DFT results

CdBr2·2H2O in C2/m was studied in HSE06, where its calculated E_g^dir equals 4.34 eV and its calculated energy gap including spin-orbit interaction equals 4.29 eV.